{"formula": "amorphous form of InGaZnO4", "case": "Ga atom (bonded to 4 O; 3.18 Å from the defect) at interstitial H (charge -1; as H on metal; nearest metals Ga at 1.7 Å, Zn at 1.8 Å, Ga at 2.9 Å, Zn at 2.9 Å and Ga at 3.2 Å)", "xc": "LAK on r2SCAN geometries", "remark": "such values missed their lab check; a learned potential made the glass; usually not the lowest form at this charge", "⁷¹Ga QCC (C_Q) [MHz]": -10.1}
{"formula": "PhSH adsorbed on amorphous SiO2 with 4.1 F per nm²", "case": "coverage 0.69 × 10¹⁴ cm⁻², molecular state", "xc": "ωB97M-V//r2SCAN+rVV10", "remark": "not checked against measurements; one small patch, and a learned potential made the glass; the surface is metastable, as it has a lower form", "ΔE_ads (negative means binding) [eV]": -0.75}